Calculated properties

| Compound | Case | Functional | Remark | Result |
|---|---|---|---|---|
| Al-doped m-HfO2 (P21/c, 12.5% cation substitution, 3.12% of O sites vacant for charge compensation, dopants filling successive cation planes normal to the polar-phase c axis) | fully relaxed Hf28Al4O62 supercell | r2SCAN+rVV10 | - | mean q_B(Al) 2.59 e; mean q_B(Hf) 2.72 e; mean q_B(O) -1.40 e |
| Al0.75Sc0.25N (wurtzite), B content 2.08% of cation sites | relaxed lattice parameters and positions (zero stress), one Al35Sc12BN48 SQS, no configurational averaging | r2SCAN+rVV10 | - | mean q_B(Al) 2.49 e; mean q_B(Sc) 1.88 e; mean q_B(B) 2.18 e; mean q_B(N) -2.34 e |
| monoclinic (P21/c) Hf0.5Zr0.5O2 with Al on 12.5% of the cation sites, Ge on 6.25% of the cation sites and compensating vacancies on 3.12% of the O sites | stress-free, one quasi-random Hf13Zr13Al4Ge2O62 cell | r2SCAN+rVV10 | - | mean q_B(Al) 2.59 e; mean q_B(Hf) 2.72 e; mean q_B(Zr) 2.68 e; mean q_B(Ge) 2.51 e; mean q_B(O) -1.38 e |
| rock salt Al0.67Sc0.33N with Mg on 2.08% of the cation sites and O on 2.08% of the anion sites | stress-free, one quasi-random Al31Sc16MgN47O cell | r2SCAN+rVV10 | - | mean q_B(Al) 2.52 e; mean q_B(Sc) 1.89 e; mean q_B(Mg) 1.71 e; mean q_B(N) -2.31 e; mean q_B(O) -1.65 e |
| wurtzite AlN with Lu on 33.3% of the cation sites | (0001) film at -3% biaxial strain, one quasi-random Al32Lu16N48 cell | r2SCAN+rVV10 | - | mean q_B(Al) 2.49 e; mean q_B(Lu) 1.90 e; mean q_B(N) -2.29 e |
| AlN (wurtzite), La content 16.7% of cation sites | relaxed lattice parameters and positions (zero stress), one Al40La8N48 SQS, no configurational averaging | r2SCAN+rVV10 | - | mean q_B(Al) 2.48 e; mean q_B(La) 1.81 e; mean q_B(N) -2.37 e |
| zinc blende AlN with Zn on 12.5% of the cation sites and Zr on 12.5% of the cation sites | stress-free, one quasi-random Al36Zn6Zr6N48 cell | r2SCAN+rVV10 | - | mean q_B(Al) 2.49 e; mean q_B(Zr) 2.26 e; mean q_B(Zn) 1.06 e; mean q_B(N) -2.28 e |
| layered hexagonal Al0.67Sc0.33N alloyed with Ga (16.7% of the cation sublattice), flat layers imposed | wz (0001) in-plane lattice, ε_∥ = -1%, 1 SQS, Al24Sc16Ga8N48 | r2SCAN+rVV10 | - | mean q_B(Al) 2.51 e; mean q_B(Sc) 1.85 e; mean q_B(Ga) 1.69 e; mean q_B(N) -2.15 e |
| wurtzite AlN with Sc on 27.1% of the cation sites | stress-free, one quasi-random Al35Sc13N48 cell | r2SCAN+rVV10 | - | mean q_B(Al) 2.49 e; mean q_B(Sc) 1.88 e; mean q_B(N) -2.33 e |
| As-doped wurtzite AlN (8.33% anion substitution) | fully relaxed Al48N44As4 supercell | r2SCAN+rVV10 | - | mean q_B(Al) 2.48 e; mean q_B(N) -2.50 e; mean q_B(As) -2.31 e |
| AlN (wurtzite), Sb content 8.33% of cation sites | relaxed lattice parameters and positions (zero stress), one Al44Sb4N48 SQS, no configurational averaging | r2SCAN+rVV10 | - | mean q_B(Al) 2.50 e; mean q_B(Sb) 1.48 e; mean q_B(N) -2.41 e |
| polar Pca2₁ phase of HfO2 with 6.25 cat.% Al and compensating vacancies on 1.56% of O sites | (111) film, -2% epitaxial strain, one Hf30Al2O63 SQS supercell | r2SCAN+rVV10 | the polar phase is strongly distorted | mean q_B(Al) 2.59 e; mean q_B(Hf) 2.73 e; mean q_B(O) -1.38 e |
| (Al,Ta)-codoped Hf0.5Zr0.5O2 in the non-polar Pbcn phase, with Al on 3.12% and Ta on 3.12% of cation sites | relaxed lattice parameters and positions (zero stress), one Hf15Zr15AlTaO64 SQS, no configurational averaging | r2SCAN+rVV10 | - | mean q_B(Al) 2.60 e; mean q_B(Hf) 2.73 e; mean q_B(Zr) 2.70 e; mean q_B(Ta) 3.06 e; mean q_B(O) -1.36 e |
| magnesium and hafnium co-doped zinc blende AlN, 16.7 at.% Mg and 16.7 at.% Hf on the cation sublattice | relaxed lattice parameters and positions (zero stress), one Al32Mg8Hf8N48 SQS, no configurational averaging | r2SCAN+rVV10 | - | mean q_B(Al) 2.48 e; mean q_B(Hf) 2.29 e; mean q_B(Mg) 1.69 e; mean q_B(N) -2.32 e |
| Ca-Zr co-doped h-BN-like AlN (16.7% Ca, 16.7% Zr of cation sites), constrained to be planar | relaxed lattice parameters and positions (zero stress), one Al32Ca8Zr8N48 SQS, no configurational averaging | r2SCAN+rVV10 | - | mean q_B(Al) 2.50 e; mean q_B(Ca) 1.40 e; mean q_B(Zr) 2.30 e; mean q_B(N) -2.28 e |
| rocksalt (RS) Al0.67Sc0.33N supercell with substitutional doping of 4.17 Mg per 100 cations and 4.17 O per 100 anions | relaxed lattice parameters and positions (zero stress), one Al30Sc16Mg2N46O2 SQS, no configurational averaging | r2SCAN+rVV10 | - | mean q_B(Al) 2.52 e; mean q_B(Sc) 1.90 e; mean q_B(Mg) 1.72 e; mean q_B(N) -2.31 e; mean q_B(O) -1.68 e |